Computed values

| formula | symmetry | theory | average volume per atom [Å3/atom] |
|---|---|---|---|
| Al2Cu2Pd2TiZr | P-4m2, tetragonal | SevenNet-l3i5 (machine-learned potential) | 15.3 |